Calculated properties

Within DFT-r2SCAN, GaNaH$_{3}$ in P2$_{1}$/c, monoclinic is found to have a first-step weight loss due to H$_{2}$ release of 1.05 %.